marshite (copper monoiodide), (110) surface, thickness t = 10.5 Å by GGA-PBEsol → calculated energy band gap 1.59 eV [measured: bulk CuI (zincblende, F-43m): band gap 3.1 eV]
Fe5O8 (space group C2/m, monoclinic), (110) surface, thickness t = 14.3 Å by HSE (remark: doubtful: the run may have ended in a false, metastable or unconverged electronic or spin state) → calculated energy band gap 0.00 eV
SnAuCa4N2 (space group Amm2, orthorhombic), (010) surface, thickness t = 3.5 Å by HSE → calculated energy band gap 0.00 eV
Co5Fe (space group P-3m1, trigonal), (10-10) surface, thickness t = 6.8 Å by HSE12s → calculated energy band gap 0.00 eV
SnCuAuAg (space group P21/m, monoclinic), (100) surface, thickness t = 10.2 Å by HSE → calculated energy band gap 0.00 eV
GaB2P2Sb (space group P3m1, trigonal), (11-20) surface, thickness t = 9.0 Å by HLE16 → calculated energy band gap 0.85 eV
SnPb4Se2Te3 (space group I4mm, tetragonal), (100) surface, thickness t = 8.9 Å by HSE → calculated energy band gap 1.05 eV
InCuAg4 (space group P4/mmm, tetragonal), (110) surface, thickness t = 8.4 Å by HISS → calculated energy band gap 0.00 eV
Al3AgNi2 (space group P4/mmm, tetragonal), (110) surface, thickness t = 6.1 Å by GGA-PBEsol → calculated energy band gap 0.00 eV
HfPt7 (space group I4/mmm), (100) surface, 7.9 Å film by GGA-PBEsol → calculated energy band gap 0.00 eV
Cs3AgF4 (space group Immm), (100) surface, 10.1 Å film by HISS → calculated energy band gap 3.73 eV
GaPtBa (space group P4/nmm, tetragonal), (100) surface, thickness t = 9.3 Å by r²SCAN → calculated energy band gap 0.00 eV